Calculated properties

Calculations on an O vacancy in a stack of monoclinic HfO2(001) sandwiched between TiN(111) electrodes (in m-HfO2, 4.5 Å from the outermost atomic plane of the electrode at interface 1, coordinated by 3 Hf, 6.3×10¹³ cm⁻²) with LAK (remark: one site in one model; only its sign was checked against measurements) yield a shift of the electron barrier (positive if the effective work function rises) of -0.03 eV.
With HSE06 hybrid DFT, we obtain for H_O in the W(110)/m-HfO2(010)/W(110) stack (1.5 Å from the outermost electrode layer at interface 1, site with 1 Hf + 2 W nearest neighbours, areal density 9.4×10¹³ cm⁻²) (remark: one site in one model; includes another atom's leaving its site; only its sign was checked against measurements) a shift of the electron barrier (positive if the effective work function rises) of -0.04 eV.